Calculated properties

Q: What does r2SCAN+rVV10 give for Li2WS4 (I-42m)?
A: The net magnetization is 0.00 μB per atom.